Computed values

[r2SCAN+SOC] InB4Sb5 (space group Cm, #8), V_Sb^0 (next to 2 B), 30 atoms/cell: average DOS within approximately ±0.4 eV of the Fermi level = 0.137 states/eV per atom
[r2SCAN] ordered SrPd2In0.75Ga0.25 (space group Fmm2, #42): average DOS within approximately ±0.4 eV of the Fermi level = 0.358 states/eV per atom, ΔE_mix vs. Pmmn SrPd2In and Pmmn SrPd2Ga = 2.646 meV per atom
[r2SCAN] Sc6SeS5 (space group C2/m), P substituting for S (site 2 of 3), 1 in 20: average DOS within approximately ±0.4 eV of the Fermi level = 0.506 states/eV per atom
[PBEsol] Ag7Sn (space group Fm-3m, #225), Pb_Sn, 1-in-4 replacement (remark: doubtful): average DOS within approximately ±0.4 eV of the Fermi level = 0.298 states/eV per atom
[r2SCAN+SOC] Y5Ag (space group P4/mmm, #123), Sc_Y (site 1 of 3), 1-in-20 replacement: average DOS within approximately ±0.4 eV of the Fermi level = 1.450 states/eV per atom
[r2SCAN] Ti6Ru7Al16 (space group Fm-3m), neutral Ti vacancy, 29-atom cell: average DOS within approximately ±0.4 eV of the Fermi level = 0.546 states/eV per atom
[r2SCAN] ScTi7In2C4P2 (space group Cm, #8), near configuration: average DOS within approximately ±0.4 eV of the Fermi level = 0.476 states/eV per atom, energy of the pair relative to the two isolated defects = 0.211 eV
[PBEsol] AuAg3In (space group R3m, #160), Zn_In, 1-in-7 replacement: average DOS within approximately ±0.4 eV of the Fermi level = 0.310 states/eV per atom
[rVV10] PdNb2S2Se4 (space group C2/m, #12), O_i^0, 27 atoms/cell: average DOS within approximately ±0.4 eV of the Fermi level = 0.215 states/eV per atom
[GAM] cubic Nb3Sn, Co_Nb, 1-in-24 replacement: average DOS within approximately ±0.4 eV of the Fermi level = 1.029 states/eV per atom
[r2SCAN] La2MnPt9 (space group P4/mmm): average DOS within approximately ±0.4 eV of the Fermi level = 0.631 states/eV per atom, spin polarization around the Fermi energy = 4.89 %, largest single-site spin moment (m_max) = 4.145 μB
[vdW-DF2] Ba2Ca7 (space group P-31m, #162), Hf_Ca (next to 6 Ba and 6 Ca), 4.76% Hf substitution: average DOS within approximately ±0.4 eV of the Fermi level = 1.476 states/eV per atom
[r2SCAN] Ca2Cu3ZnGe4 (space group P-4m2, #115), Cu_Ge^0 (site 2 of 3), 30 atoms/cell: average DOS within approximately ±0.4 eV of the Fermi level = 0.316 states/eV per atom
[LDA] Sn2Si6C5Ge3 (space group Pm), neutral Ge-on-Sn antisite (next to 2 C), 32-atom cell: average DOS within approximately ±0.4 eV of the Fermi level = 0.164 states/eV per atom
[r2SCAN] CoAl7 (space group P2/m, #10), Ge_Al (site 2 of 5), 3.57% Ge substitution: average DOS within approximately ±0.4 eV of the Fermi level = 0.418 states/eV per atom
[mBEEF] Zr3Si2Ge (space group C2/c, #15): average DOS within approximately ±0.4 eV of the Fermi level = 0.341 states/eV per atom